First-principles data

Compound	Space group	System	Theory	Remark	Result
H$_{16}$Mg$_7$Ti	Fm$\bar{3}$m, cubic	neutral missing Mg atom (v$_{\mathrm{Mg}}$) (site 2 of 2), supercell of 24 atoms	r2SCAN	-	mean outward shift of the defect site's first shell of neighbours 0.217 Å; largest shift of a host atom 0.249 Å
Pb$_5$S$_4$Te	Immm, orthorhombic	neutral missing Pb atom (v$_{\mathrm{Pb}}$) (site 1 of 3), supercell of 30 atoms	r2SCAN	-	mean outward shift of the defect site's first shell of neighbours 0.042 Å; largest shift of a host atom 0.232 Å
Y6GaAs2Se3	C2/m	neutral Ga-on-Se antisite (site 1 of 2), 36-atom cell	r2SCAN	-	mean outward shift of the defect site's first shell of neighbours -0.050 Å; largest shift of a host atom 0.091 Å
InOTi$_3$	Cmcm, orthorhombic	neutral missing O atom (v$_{\mathrm{O}}$), supercell of 30 atoms	r2SCAN	-	mean outward shift of the defect site's first shell of neighbours -0.014 Å; largest shift of a host atom 0.048 Å
Al$_4$N$_3$P	Cmc2$_1$, orthorhombic	neutral missing N atom (v$_{\mathrm{N}}$) (site 2 of 2), supercell of 48 atoms	HSE06	-	mean outward shift of the defect site's first shell of neighbours 0.101 Å; largest shift of a host atom 0.243 Å
AlCu$_5$Ti$_6$	P4mm, tetragonal	neutral missing Cu atom (v$_{\mathrm{Cu}}$) (site 1 of 5), supercell of 48 atoms	r2SCAN	doubtful: the result may have an error that comes from the set-up or the analysis	mean outward shift of the defect site's first shell of neighbours -0.052 Å
AlAs$_4$Ga$_2$In	Pm, monoclinic	neutral missing As atom (v$_{\mathrm{As}}$) (next to 2 Al, 1 Ga and 1 In), supercell of 32 atoms	r2SCAN	-	mean outward shift of the defect site's first shell of neighbours -0.125 Å; largest shift of a host atom 1.000 Å
Ag$_8$CuIn$_3$	P3m1, trigonal	neutral missing Ag atom (v$_{\mathrm{Ag}}$) (site 6 of 8), supercell of 48 atoms	r2SCAN	-	mean outward shift of the defect site's first shell of neighbours -0.045 Å